DFT results

zircon-type scandium vanadate / G₀W₀@r²SCAN / calculated difference between the direct and fundamental G0W0 band gaps without excitonic effects 0.00 eV
rhombohedral CdAl4Sb4S [R3m, rhombohedral] / G₀W₀@r²SCAN / calculated difference between the direct and fundamental G0W0 band gaps without excitonic effects 0.00 eV
hexagonal SrIn12O19 [P63/mmc, hexagonal] / G₀W₀@r²SCAN / calculated difference between the direct and fundamental G0W0 band gaps without excitonic effects 0.07 eV
orthorhombic BaB4S7 [Pmn21, orthorhombic] / G₀W₀@r²SCAN / calculated difference between the direct and fundamental G0W0 band gaps without excitonic effects 0.00 eV
monoclinic Rb2PaF7 [C2/c, monoclinic] / G₀W₀@r²SCAN / calculated difference between the direct and fundamental G0W0 band gaps without excitonic effects 0.03 eV
alpha-lithium boron nitride / G₀W₀@r²SCAN / calculated difference between the direct and fundamental G0W0 band gaps without excitonic effects 0.54 eV
cubic ordered Mg0.75Zn0.25Se [P-43m, cubic] / G₀W₀@r²SCAN / calculated difference between the direct and fundamental G0W0 band gaps without excitonic effects 0.00 eV
orthorhombic Bi2Ga4O9 [Pbam, orthorhombic] / G₀W₀@r²SCAN / calculated difference between the direct and fundamental G0W0 band gaps without excitonic effects 0.02 eV
tetragonal double perovskite barium holmium tantalate / G₀W₀@r²SCAN (remark: 4f levels left out) / calculated difference between the direct and fundamental G0W0 band gaps without excitonic effects 0.03 eV
orthorhombic Zn2TaN3 [Cmc21, orthorhombic] / G₀W₀@r²SCAN / calculated difference between the direct and fundamental G0W0 band gaps without excitonic effects 0.08 eV
B4 magnesium selenide / G₀W₀@r²SCAN / calculated difference between the direct and fundamental G0W0 band gaps without excitonic effects 0.00 eV